Calculated properties

methylated amorphous SiO2 (a model of SiOCH), with 2.8 Si-CH3 and 1.4 OH per nm², carrying the product of C-H* + RuO4 → C-(RuO4·H)*, H2 adsorbed, supercell area of 1.45 nm²; transition-state theory on HSE06-D3(BJ)//r2SCAN+rVV10 (remark: not checked against measurements; one patch of a glass that a learned potential made; the slab may have a lower form); log10 of the rate constant of molecular desorption in s⁻¹ (450 °C) 13.2